With HSE06 on r2SCAN geometries, we obtain for an In atom (bonded to 6 O; 3.94 Å from the defect) at an O vacancy (charge +2; the missing O was bonded to 4 In; nearest metals In at 2.0 Å, In at 2.1 Å, In at 2.3 Å, In at 2.6 Å and In at 3.4 Å) in amorphous indium zinc oxide with an atomic In:Zn ratio of 2:1 (remark: such values missed their lab check, which had only other elements; a learned potential made the glass) a quadrupole coupling C_Q of ¹¹⁵In of 84 MHz.
Calculations on an In atom (with a share of the trapped electrons; neighbours O at 2.07, 2.12, 2.17 and 2.50 Å; nearest metal In at 2.89 Å; 1.9 Å from the defect) at an O vacancy holding one H (charge -1; as H on metal; the missing O was bonded to 3 In; nearest metals In at 1.4 Å, In at 1.9 Å, In at 2.3 Å, In at 3.1 Å and In at 3.8 Å) in amorphous In2O3 with LAK on r2SCAN geometries (remark: such values missed their lab check, which had only other elements; a learned potential made the glass; metals trap two of the electrons, and in HSE06 such forms are almost never as stable as charge +1; the sign means little, as η is near 1) yield a quadrupole coupling C_Q of ¹¹⁵In of -171 MHz and a field-gradient asymmetry η of 0.92.